| compound | symmetry | system | theory | remark | result |
|---|---|---|---|---|---|
| rhombohedral CuGePS | R3m, rhombohedral | (11-20)-oriented surface, film 7.5 angstroms in thickness | r²SCAN+rVV10+SOC | - | conduction band minimum below the vacuum level 4.75 eV |
| rhombohedral BaPt3 | R-3m, rhombohedral | (11-20)-oriented surface, film 6.8 angstroms in thickness | r²SCAN+SOC | doubtful: it includes the strain energy of another functional's geometry | surface energy per unit area 1.38 J/m^2 |
| monoclinic ordered Rb0.2Na0.8I | C2/m, monoclinic | (100)-oriented surface, film 13.4 angstroms in thickness | DFT-HSE06 | - | calculated VBM–CBM gap 4.21 eV |
| rhombohedral Mg2InCr3S8 | R-3m, rhombohedral | nickel incorporated on the chromium sublattice (Ni(Cr)), sublattice concentration 1/6 | PBEsol+DMFT | not the ground state | long-time d-shell moment in the paramagnet (maximum over sites) 3.145 Bohr magnetons; highest instantaneous on-site magnetic moment of the d electrons 3.344 Bohr magnetons |